Computed values

gaseous Al(OH)⁺, doublet, cation of: hydroxoaluminium
functional: ωB97X-D3(BJ)
zero-point energy: 0.333 eV

gaseous CoOCl⁻, quartet, anion of: chlorooxocobalt
functional: ωB97X-D3(BJ)
zero-point energy: 0.092 eV

gaseous HfMeCl3, name: trichloro(methyl)hafnium
functional: ωB97X-D3(BJ)
zero-point energy: 1.038 eV
lowest harmonic wavenumber: 93 cm-1
highest harmonic wavenumber: 3121 cm-1

gaseous P(CF3)2⁻, singlet, anion of: bis(trifluoromethyl)phosphorus
functional: ωB97X-D3(BJ)
zero-point energy: 0.766 eV

gaseous Ir(acac)2⁺, triplet, cation of: bis(acetylacetonato)iridium
functional: ωB97X-D3(BJ)
zero-point energy: 6.209 eV

gaseous AlMe(OEt), name: ethoxo(methyl)aluminium
functional: ωB97X-D3(BJ)
zero-point energy: 2.885 eV

gaseous NbH5⁻, doublet, anion of: niobium pentahydride
functional: ωB97X-D3(BJ)
zero-point energy: 0.741 eV
lowest harmonic wavenumber: 178 cm-1
highest harmonic wavenumber: 1776 cm-1

gaseous FeI2(CO)4⁻, doublet, anion of: tetracarbonyldiiodoiron
functional: ωB97X-D3(BJ)
zero-point energy: 0.951 eV

gaseous GeEt2⁺, doublet, cation of: diethylgermanium
functional: ωB97X-D3(BJ)
zero-point energy: 3.530 eV

gaseous TaF2, name: tantalum difluoride
functional: ωB97X-D3(BJ)
remark: a ground state's spin is unsure
zero-point energy: 0.087 eV

gaseous AlF2Br⁻, doublet, anion of: bromodifluoroaluminium
functional: ωB97X-D3(BJ)
zero-point energy: 0.146 eV

gaseous GaMe2(OPh)⁻, doublet, anion of: dimethyl(phenoxo)gallium
functional: ωB97X-D3(BJ)
zero-point energy: 4.480 eV

gaseous GeH3(OH), name: hydroxygermane
functional: ωB97X-D3(BJ)
zero-point energy: 1.009 eV
lowest harmonic wavenumber: 185 cm-1
highest harmonic wavenumber: 3911 cm-1

gaseous SiH3(NC4H8), name: (pyrrolidino)silane
functional: ωB97X-D3(BJ)
zero-point energy: 3.965 eV

gaseous Cu(NMe2)2⁺, singlet, cation of: bis(dimethylamido)copper
functional: ωB97X-D3(BJ)
remark: a ground state's spin is unsure
zero-point energy: 4.395 eV

gaseous Si(CF3)2⁻, doublet, anion of: bis(trifluoromethyl)silicon
functional: ωB97X-D3(BJ)
zero-point energy: 0.734 eV

gaseous BCl(OtBu), name: (tert-butoxo)chloroboron
functional: ωB97X-D3(BJ)
zero-point energy: 3.563 eV

gaseous SiHF2, name: difluorosilyl radical
functional: ωB97X-D3(BJ)
zero-point energy: 0.359 eV

gaseous GeMe(NH2)2, name: diamido(methyl)germanium
functional: ωB97X-D3(BJ)
zero-point energy: 2.393 eV

gaseous GaMe2(NHtBu), name: (tert-butylamido)dimethylgallium
functional: ωB97X-D3(BJ)
zero-point energy: 5.747 eV

gaseous Co(allyl)(CO)2⁻, doublet, anion of: (allyl)dicarbonylcobalt
functional: ωB97X-D3(BJ)
zero-point energy: 2.314 eV

gaseous WF5(OEt)⁺, doublet, cation of: ethoxopentafluorotungsten
functional: ωB97X-D3(BJ)
remark: the ion is at best metastable
zero-point energy: 2.208 eV

gaseous BH2(NH3)⁻, singlet, in loosely held pieces, anion of: amminedihydridoboron
functional: ωB97X-D3(BJ)
zero-point energy: 1.340 eV
lowest harmonic wavenumber: 216 cm-1
highest harmonic wavenumber: 3644 cm-1

gaseous HCOOH⁺, doublet, cation of: formic acid
functional: ωB97X-D3(BJ)
zero-point energy: 0.885 eV
lowest harmonic wavenumber: 494 cm-1
highest harmonic wavenumber: 3637 cm-1

gaseous Sb(NMe2)3⁻, doublet, anion of: tris(dimethylamido)antimony
functional: ωB97X-D3(BJ)
remark: the ion is at best metastable
zero-point energy: 6.616 eV

gaseous ZrMeF2⁺, singlet, cation of: difluoro(methyl)zirconium
functional: ωB97X-D3(BJ)
zero-point energy: 1.041 eV
lowest harmonic wavenumber: 38 cm-1
highest harmonic wavenumber: 3111 cm-1

gaseous MoCp2Cl⁺, singlet, cation of: chlorobis(cyclopentadienyl)molybdenum
functional: ωB97X-D3(BJ)
remark: a ground state's spin is unsure
zero-point energy: 4.745 eV

gaseous GeBr2I2⁺, doublet, cation of: dibromodiiodogermane
functional: ωB97X-D3(BJ)
zero-point energy: 0.100 eV
lowest harmonic wavenumber: 56 cm-1
highest harmonic wavenumber: 395 cm-1

gaseous WSF, name: fluorosulfidotungsten
functional: ωB97X-D3(BJ)
zero-point energy: 0.082 eV

gaseous ReCl5⁺, doublet, cation of: rhenium pentachloride
functional: ωB97X-D3(BJ)
zero-point energy: 0.206 eV
lowest harmonic wavenumber: 17 cm-1
highest harmonic wavenumber: 510 cm-1

gaseous PCl3, name: phosphorus trichloride
functional: ωB97X-D3(BJ)
zero-point energy: 0.139 eV

gaseous SiMe2(SiMe3), name: dimethyl(trimethylsilyl)silicon
functional: ωB97X-D3(BJ)
zero-point energy: 5.061 eV